When rhombohedral Pb2Si3C2Ge3 (space group #160) is calculated with DFT-PBEsol, the density of states within about 0.2 eV of the Fermi energy is 0.223 states/eV per atom.

When rhombohedral Ge2SiC (space group #166) (pressurized to 0.5 GPa) is calculated with GFN1-xTB (tight binding), the density of states within about 0.2 eV of the Fermi energy is 0.511 states/eV per atom.